Simulation summary

Q: What does DFT-PBEsol give for K2PbTa2O7 in I4/mmm?
A: The elastic constant C13 is 49.06 GPa, the elastic constant C33 is 135.9 GPa, the elastic constant C44 is 33.05 GPa, the Poisson's ratio (Hill average) is 0.272, the longitudinal speed of sound in a polycrystal is 5.035 km/s and the transverse speed of sound in a polycrystal is 2.817 km/s.

Q: What does DFT-PBEsol give for rhombohedral Ba1 Hg1 Zn2 in R3m, no. 160?
A: The elastic constant C13 is 25.39 GPa, the elastic constant C33 is 63.55 GPa, the elastic constant C44 is 9.43 GPa, the Poisson's ratio (Hill average) is 0.336, the longitudinal speed of sound in a polycrystal is 2.891 km/s and the transverse speed of sound in a polycrystal is 1.436 km/s.